Simulation summary

tetragonal CoCu3Al (I4mm), (110) surface, t_film = 7.5 Å / HISS / DOS within ~0.2 eV of E_F: 0.257 states/eV per atom / spin polarisation near the Fermi level: 2.52 %
CaAg2GeSi (I4mm) / HSE06 / DOS within ~0.2 eV of E_F: 0.237 states/eV per atom